* amorphous InGaZnO₄ generated with a cooling rate of 3 K/ps, interstitial H (charge 0; as H on metal; nearest metals Zn at 1.8 Å, Ga at 2.2 Å, Zn at 2.4 Å, Zn at 2.6 Å and Ga at 2.7 Å): DFT-r2SCAN (remark: not checked against measurements; a learned potential made the glass; this form is never the stable one in HSE06) root-mean-square width of the entire electron spin resonance spectrum arising from indium, gallium and hydrogen hyperfine interactions 18.6 mT, standard deviation of the full EPR spectrum due to In, Ga and H hyperfine splittings excluding the largest-contributing nucleus 5.7 mT, spin participation ratio (as a fraction of a cell of about 170 atoms) 0.032
* pristine TiN (100) facet, surface Ti atom (bonded to 5 N, and to Cl of the adsorbate; 0.1 Å below the adsorbate-free surface's top heavy atom; one of 2 alike) beside the adsorbed product of the step HfCl3* → HfCl2* + Cl* (earlier: HfCl4 dissociates at its bond to Cl), adsorbed at an areal density of 0.86/nm²: RPBE ΔSCF on r²SCAN+rVV10 geometries (remark: its lab check passed, but had no case like this; its calibration, in a metal, may not carry over; the product may have lower forms) Ti 2p3/2 BE (vs. EF, one-point calibration to experiment) 454.79 eV